- SiCl4 adsorbed on bare anatase TiO2(101), coverage 0.86 per nm², reacted: split into SiCl3 (on O and Ti) and Cl (on Ti), 1 Si-Cl bond opened: r²SCAN+rVV10 (remark: not checked against measurements; other products may be lower) adsorption energy with surface reaction, referenced to the gas-phase molecule (exothermic negative) -1.64 eV
- GaMe3 adsorbed on dried amorphous SiO2, with strained, exposed Si and 1.4 free OH per nm², coverage 0.69 per nm², reacted: split into GaC2H6 (on O) and CH3 (on Si), 1 Ga-C bond opened: ωB97M-V//r²SCAN+rVV10 (remark: the same calculation in r2SCAN+rVV10 missed its lab check; one small patch, and a learned potential made the glass; the surface is metastable, as it has a lower form; other products may be lower) adsorption energy with surface reaction, referenced to the gas-phase molecule (exothermic negative) -3.12 eV
- SiH3(NMe2) adsorbed on bare β-Mo2N(001), coverage 0.69 per nm², reacted: split into SiC2H7N (on Mo) and 2 × H (on Mo), 2 Si-H bonds opened: r²SCAN+rVV10 (remark: this method missed its lab check; the surface is metastable, as it has a lower form; other products may be lower) adsorption energy with surface reaction, referenced to the gas-phase molecule (exothermic negative) -3.63 eV
- tricarbonyl(1,3-cyclohexadiene)ruthenium adsorbed on bare W(110), coverage 0.88 per nm², reacted: split into RuC8H8O2 (on W) and CO (on W), 1 Ru-C bond opened: vdW-DF2 (remark: the same calculation in r2SCAN+rVV10 missed its lab check; other products may be lower) adsorption energy with surface reaction, referenced to the gas-phase molecule (exothermic negative) -3.00 eV
- ZnMe2 adsorbed on Si(100)-(2×1), with one H on each dimer atom, coverage 0.85 per nm², reacted: split into ZnCH3 (on Si) and CH3 (on Si), 1 Zn-C bond opened: r²SCAN+rVV10 (remark: not checked against measurements; other products may be lower) adsorption energy with surface reaction, referenced to the gas-phase molecule (exothermic negative) -0.60 eV
- AlMe2Cl adsorbed on fluorinated β-Ga2O3(010), with 2.9 terminal F and 8.7 bridging F per nm², coverage 0.73 per nm², reacted: split into AlCH3 (on F and O), CH3 (on Ga) and Cl (on Ga), 1 Al-C and 1 Al-Cl bonds opened: HSE06-D3//r²SCAN+rVV10 (remark: not checked against measurements; counts from the monomer, though the vapour can be largely dimers; the surface is metastable, as it has a lower form; other products may be lower) adsorption energy with surface reaction, referenced to the gas-phase molecule (exothermic negative) -3.45 eV
- dicobalt hexacarbonyl tert-butylacetylene adsorbed on hydroxylated monoclinic ZrO2(-111), with 4.5 bridging OH per nm², coverage 0.75 per nm², reacted: 1 of its O on 1 Zr, 1 of its Co on 1 O, rearranged, and in the adsorbate 1 Co-C bond opened and 1 C-C and 1 Co-C bonds formed, and in the surface 1 Zr-O bond opened: RPBE-D3//r²SCAN+rVV10 (remark: not checked against measurements; other products may be lower) adsorption energy with surface reaction, referenced to the gas-phase molecule (exothermic negative) -0.95 eV
- GeCl4 adsorbed on TiN(111), with a full layer of NH in the places of the next N, coverage 1.08 per nm², reacted: split into GeCl3 (unbound) and Cl (on Ti), 1 Ge-Cl bond opened: vdW-DF2 (remark: not checked against measurements; an idealized termination; other products may be lower) adsorption energy with surface reaction, referenced to the gas-phase molecule (exothermic negative) -2.90 eV
- O3 on the fully Si–H terminated 4H-SiC(0001) surface, coverage 1.02 per nm², reacted: split into OH (with H from the surface, on Si) and O2H (with H from the surface, on Si), 1 O-O bond opened: ωB97M-V//r²SCAN+rVV10 (remark: not checked against measurements; other products may be lower) adsorption energy with surface reaction, referenced to the gas-phase molecule (exothermic negative) -8.16 eV
- ZrCl4 adsorbate on a hydroxylated monoclinic HfO2(-111) surface with terminal and bridging OH coverages of 2.3 and 2.3 per nm², respectively, coverage 0.76 per nm², reacted: split into ZrCl3 (on Hf and O) and Cl (on Hf), 1 Zr-Cl bond opened: ωB97M-V//r²SCAN+rVV10 (remark: not checked against measurements; other products may be lower) adsorption energy with surface reaction, referenced to the gas-phase molecule (exothermic negative) -3.29 eV
- SiCl4 adsorbed on bare tetragonal SrTiO3(001) with TiO2 termination, coverage 0.83 per nm², reacted: split into SiCl2 (on O and Ti) and 2 × Cl (on Ti), 2 Si-Cl bonds opened: ωB97M-V//r²SCAN+rVV10 (remark: not checked against measurements; the real surface's reconstruction is left out; other products may be lower) adsorption energy with surface reaction, referenced to the gas-phase molecule (exothermic negative) -3.54 eV
- HF adsorbed on hydroxylated wurtzite ZnO(10-10), with 3.0 terminal OH, 3.0 bridging OH and 3.0 H2O per nm², coverage 0.75 per nm², reacted: split into F (unbound) and H (on O), 1 F-H bond opened: r²SCAN+rVV10 (remark: not checked against measurements; other products may be lower) adsorption energy with surface reaction, referenced to the gas-phase molecule (exothermic negative) -0.97 eV